SrMnFeC2 in I-4m2 by r2SCAN => mean interband ε2 from 800 to 2500 nm 18
PdTi4S8 in R-3m by r2SCAN => mean interband ε2 from 800 to 2500 nm 14
Sr2ZnAl3 in Cm by r2SCAN => mean interband ε2 from 800 to 2500 nm 21
DyPd2Ge in Pnma by r2SCAN => mean interband ε2 from 800 to 2500 nm 31
Ta3B2P in P63/mmc by r2SCAN => mean interband ε2 from 800 to 2500 nm 37
La4Ir3Ga in Pmm2 by r2SCAN => mean interband ε2 from 800 to 2500 nm 38
SrHf3As4 in P63/mmc by r2SCAN => mean interband ε2 from 800 to 2500 nm 21
Sc2MnIn in P4/mmm by r2SCAN => mean interband ε2 from 800 to 2500 nm 24
La3Rh2Si3 in Cmcm by r2SCAN => mean interband ε2 from 800 to 2500 nm 26
Ta4CoGe in P4/mcc by r2SCAN => mean interband ε2 from 800 to 2500 nm 36
HfRh6Ge4 in P-6m2 by r2SCAN => mean interband ε2 from 800 to 2500 nm 35
Au8In2Ge in Immm by r2SCAN => mean interband ε2 from 800 to 2500 nm 63
CaScBi2 in R-3m by r2SCAN+rVV10 => mean interband ε2 from 800 to 2500 nm 15
Sc2NiCuGa4 in Amm2 by r2SCAN => mean interband ε2 from 800 to 2500 nm 30
Zr2ZnGe2 in C2/m by r2SCAN => mean interband ε2 from 800 to 2500 nm 37
Tm3Pt2Ga9 in Immm by r2SCAN => mean interband ε2 from 800 to 2500 nm 30
CuAu6Ge in I4/mmm by r2SCAN => mean interband ε2 from 800 to 2500 nm 47
Rh2IrGe4 in C2/m by r2SCAN => mean interband ε2 from 800 to 2500 nm 13
SrAu4As2 in P42/mnm by r2SCAN => mean interband ε2 from 800 to 2500 nm 23
Ta4AlGe in P4/mcc by r2SCAN => mean interband ε2 from 800 to 2500 nm 27
Ca2AuZn3Ge4 in P-4m2 by r2SCAN => mean interband ε2 from 800 to 2500 nm 29
TaRhCu2 in I-4m2 by r2SCAN => mean interband ε2 from 800 to 2500 nm 37
CoIr in P4/mmm by r2SCAN => mean interband ε2 from 800 to 2500 nm 91
La4RhIrTe2 in P2/m by r2SCAN+rVV10 => mean interband ε2 from 800 to 2500 nm 6.2